compound & case & method & remark & result \\
\hline
B2H6 adsorbed on the bare (111) facet of Pt & coverage 0.94 per nm², reacted: split into B2H3 (on Pt) and 3 × H (on Pt), 4 B-H bonds opened & rev-vdW-DF2 & - & min. d(B–Pt), adsorbate B to surface Pt 2.10 angstrom \\
BC on the Si-terminated PtSi(011) surface (axes b < a < c) & - & rev-vdW-DF2 & the surface itself rearranges & minimum bond length from adsorbed-species boron to surface platinum 1.99 angstrom; minimum bond length from adsorbed-species carbon to surface silicon 1.87 angstrom; minimum bond length from adsorbed-species carbon to surface platinum 2.35 angstrom; intra-adsorbate B–C bond length 1.46 angstrom \\